Calculated properties

crystal; space group; method; V/N [A^3/atom]
Cs3Ta2NbO9; Cmmm, #65; DFT-PBEsol; 13.7